Calculated properties

- PdGeO$_{2}$ in R-3m, +2.4% equibiaxial strain in (0001): vdW-DF-cx computed bandgap 0.00 eV